formula	space group	functional	result
tetragonal La2Pt3InGe4	P-4m2, tetragonal	DFT (r2SCAN)	D(EF) with spin-orbit interaction 0.31 per eV per atom
orthorhombic PdPtCu2	Cmmm, orthorhombic	DFT (r2SCAN)	D(EF) with spin-orbit interaction 0.66 per eV per atom
tetragonal YbCu4Ga8	I4/mmm, tetragonal	DFT (r2SCAN)	D(EF) with spin-orbit interaction 0.34 per eV per atom
trigonal Mn2PdTe6	P-31m, trigonal	r²SCAN+rVV10	D(EF) with spin-orbit interaction 0.38 per eV per atom
tetragonal NbAu4Zn3	P4/mmm, tetragonal	DFT (r2SCAN)	D(EF) with spin-orbit interaction 0.37 per eV per atom
rhombohedral Ta5Co8	R-3m, rhombohedral	DFT (r2SCAN)	D(EF) with spin-orbit interaction 0.57 per eV per atom; cohesive energy with SOC 5.80 eV per atom
monoclinic Mo2Ni5Pt5	C2/m, monoclinic	DFT (r2SCAN)	D(EF) with spin-orbit interaction 0.82 per eV per atom
monoclinic Pa2PuS6	C2/m, monoclinic	r²SCAN+rVV10	D(EF) with spin-orbit interaction 0.75 per eV per atom